Calculated properties

C28H16Cu2FeN12 (No. 2), substitutional S impurity at the N site, Wyckoff position 2i (0.2, 0.79, 0.02) / r2SCAN+rVV10 with HSE06 band edges / transition level ε(0/1-) measured down from the CBM: 0.20 eV
MgP2 (No. 64) / HSE06+SOC / intrinsic carrier concentration n_i at T = 600 K: 6.2e+13 cm⁻³
Ba2NiGa (No. 160) / r2SCAN+rVV10 / electron occupation of the 5p subshell per barium atom: 6.0 / centroid of the occupied Ba 5p PDOS (E_F = 0): -14.05 eV / electron occupation of the 3d subshell per nickel atom: 9.0 / centroid of the occupied Ni 3d PDOS (E_F = 0): -1.55 eV / electron occupation of the 4s subshell per gallium atom: 1.6 / centroid of the occupied Ga 4s PDOS (E_F = 0): -6.12 eV
SrIrIn6 (No. 123), 193Ir Mössbauer effect / DFT-r2SCAN / Ir quadrupole splitting: -0.05 mm/s / Ir-site V_zz: -0.35 ×10²¹ V/m² / Ir quadrupolar asymmetry parameter η_Q: 0.00
CdCl2-type NiO2, valence-band holes / HSE06+SOC / thermopower at 300 K for a doping level of 1e+18 cm⁻³: 743 μV K⁻¹ / thermopower at 300 K for a doping level of 1e+19 cm⁻³: 545 μV K⁻¹ / thermopower at 300 K for a doping level of 1e+20 cm⁻³: 346 μV K⁻¹ / thermopower at 300 K for a doping level of 1e+21 cm⁻³: 151 μV K⁻¹
AgSn2As3 (No. 9) / r2SCAN+rVV10 / root mean square displacement (RMSD) of As along the crystallographic a axis at 298 K: 0.115 Å / r.m.s. amplitude of vibration of arsenic parallel to the b axis at 298 K: 0.114 Å / u_rms,∥c(As, 298 K): 0.119 Å
Y6MnTe2 (No. 189) / r2SCAN+SOC / orbital moment of Mn for c-axis magnetisation: 0.004 μ_B / orbital magnetic moment of manganese with spins along the a axis: 0.002 μ_B
Ba2Ni3 (No. 164) / r2SCAN+SOC / magnetocrystalline anisotropy energy per unit volume: 0.023 MJ/m³ / MAE: 0.0064 meV per magnetic atom
MgPtTe2 (No. 71) / r2SCAN+rVV10 / Pt-site V_zz: 20.0 ×10²¹ V/m² / Pt quadrupolar asymmetry parameter η_Q: 0.45
NiIr4 (No. 166) / DFT-r2SCAN / Ni-site V_zz: 0.50 ×10²¹ V/m² / magnitude of the Ni quadrupole coupling constant: 1.97 MHz / highest-frequency Ni NQR line: 0.985 MHz
Gd2PtAl6Si4 (No. 166) / DFT-r2SCAN / Gd-projected spin moment magnitude from a calculation with spin-orbit coupling: 7.06 μ_B / net spin magnetic moment including spin–orbit interaction: 14.46 μB per formula unit
Y5AuSe4 (No. 87) / DFT-r2SCAN / Au-site V_zz: -16.2 ×10²¹ V/m² / Au quadrupolar asymmetry parameter η_Q: 0.00 / magnitude of the Au quadrupole coupling constant: 214 MHz / highest-frequency Au NQR line: 107 MHz
Ba2S (No. 129) / r2SCAN+rVV10 / plasma frequency ω_p: 1.62 eV / rms Fermi velocity ⟨v_F²⟩^(1/2): 2.84 ×10⁵ m/s / product of electrical resistivity ρ and carrier mean free path λ: 55.8 ×10⁻¹⁶ Ω m² / minimum unscreened plasma frequency: 0.45 eV / ω_p,max: 1.96 eV / ρλ along the most favorable axis: 38.2 ×10⁻¹⁶ Ω m²
ScCr2Al4 (No. 139) / r2SCAN+SOC / orbital moment of Cr for c-axis magnetisation: -0.006 μ_B / orbital magnetic moment of chromium with spins along the a axis: -0.009 μ_B
MnTa3S6 (No. 182) / r2SCAN+SOC / orbital moment of Mn for c-axis magnetisation: 0.014 μ_B / orbital magnetic moment of manganese with spins along the a axis: 0.021 μ_B
Cd(0001) on B-ended Mo2B(001) (CuAl2 structure) / r2SCAN+rVV10 / metal–substrate work of adhesion W_a (not exceeding 2σ_metal): 1.01 J m-2
MnSbF4 (I41/amd) / r2SCAN+SOC / magnetocrystalline anisotropy energy per unit volume: -0.077 MJ/m³ / MAE: -0.046 meV per magnetic atom
IrBr2Cl6 (No. 15) / r2SCAN+rVV10 shifted to the HSE06 gap / direct absorption onset at α = 10 μm⁻¹: 2.24 eV
Na3AuGe4 (No. 59) / DFT-r2SCAN / Au-site V_zz: -35.4 ×10²¹ V/m² / Au quadrupolar asymmetry parameter η_Q: 0.64 / magnitude of the Au quadrupole coupling constant: 468 MHz / highest-frequency Au NQR line: 249 MHz
Pd3Au (No. 44), 197Au Mössbauer effect / DFT-r2SCAN / Au quadrupole splitting: 0.13 mm/s / Au-site V_zz: 1.09 ×10²¹ V/m² / Au quadrupolar asymmetry parameter η_Q: 0.80
HfZr2Pt (Imm2) / DFT-r2SCAN / Hf-site V_zz: 13.2 ×10²¹ V/m² / Hf quadrupolar asymmetry parameter η_Q: 0.60 / magnitude of the Hf quadrupole coupling constant: 1080 MHz / highest-frequency Hf NQR line: 223 MHz / Pt-site V_zz: 18.1 ×10²¹ V/m² / Pt quadrupolar asymmetry parameter η_Q: 0.28
Rb6Au2H3Br (No. 12), 197Au Mössbauer effect / r2SCAN+rVV10 / Au quadrupole splitting: 2.35 mm/s / Au-site V_zz: 22.0 ×10²¹ V/m² / Au quadrupolar asymmetry parameter η_Q: 0.22
Bi(0001) coating on TiO2-ended SrTiO3(001) / r2SCAN+rVV10 / equilibrium interfacial distance d_0: 2.99 Å
ScMnPt2 (No. 47) / r2SCAN+SOC / orbital moment of Sc for c-axis magnetisation: -0.013 μ_B / orbital moment of Mn for c-axis magnetisation: 0.001 μ_B / μ_orb of Sc (spins ∥ b): -0.010 μ_B / μ_orb of Mn (spins ∥ b): 0.015 μ_B